According to r2SCAN, tetragonal NSc₃ (space group I4/mmm, no. 139) (remark: the magnetic order is undecided) has a net spin moment of 0.43 μB per atom.